Computed values

When an AuY6Se5(010) slab (space group C2/m, No. 12) (6.1-Å-thick slab) is calculated with PBEsol, the mean distance to the nearest neighbour is 2.792 Å, the distance between the film's outermost nuclei is 4.212 Å and the shortest distance between two atoms is 2.716 Å.